First-principles data

Formula  Symmetry  System  Method  Remark  Average electron effective mass [mₑ]  lab value
cubic caesium tin bromide  Pm-3m  -  r2SCAN  -  0.12  -
PbCd5S2Se4  Cm  -0.75% uniaxial strain along [010]  GLLB-SC  -  0.22  -
B2NP  C2/m  -  r2SCAN  -  0.30  -
silicon(IV) oxide  Fddd  -  GLLB-SC  -  0.56  SiO2 (amorphous): electron mass = 0.5 m_e (film, tunnelling effective mass, thermally grown thin oxide, Fowler-Nordheim tunnelling)
h-boron nitride  -  +1.5% shear strain between [11-20] and [1-100]  rev-vdW-DF2  -  0.52  -
ordered Hf0.5Ti0.5O2  P-4m2  -  PBE  doubtful  1.13  -
ordered Na0.5Li0.5Ta0.5Nb0.5O3  R3  -  PBE  -  1.40  -
ZnCaSeTe  R3m  -  PBEsol  -  0.13  -
LiNbO3-type zinc metagermanate  -  -1% biaxial strain in the (10-10) plane  GLLB-SC  -  0.25  -
ordered InTe0.5Se0.25S0.25  P3m1  -0.75% biaxial strain in the (0001) plane  PBE+D3(BJ)  -  0.07  -
AgCrS2  R3m  -  PBEsol  doubtful  0.61  -
HfPtS4  P2/m  -4.5% uniaxial strain along [001]  PBE+D3(BJ)  doubtful  0.42  -
Ge2SiN4  Cc  -  r²SCAN+D3(BJ)-ATM  -  0.30  -
In3B4N7  Cm  at 2 GPa  rVV10  -  0.49  -
ordered Sn0.75Si0.25O2  Pmmm  -2% biaxial strain in the (010) plane  r²SCAN+rVV10  -  0.24  -
ordered Ba0.5Sr0.5TiO3  P4/mmm  -  GLLB-SC  -  0.76  -
yttrium orthoscandate  P2/m  -0.5% biaxial strain in the (001) plane  PBE  -  1.06  -
In2GaAlN4  Pm  -  LDA  -  0.13  -
Ca2OS  P-4m2  -  GLLB-SC  -  0.53  -
MgCaO2  R-3m  +1% biaxial strain in the (11-20) plane  PBEsol  -  0.36  -
ordered GeS0.25Te0.75  Pm  -  GLLB-SC  doubtful  0.20  -
potassium aluminium molybdate  P-3m1  -1.2% biaxial strain in the (0001) plane  LDA  doubtful  3.32  -
strontium titanium tin oxide (Sr2TiSnO6)  P4mm  +2.25% biaxial strain in the (001) plane  LDA  doubtful  3.01  -
potassium scandium titanium oxide (KScTi2O6)  I-42m  -  r2SCAN  -  1.34  -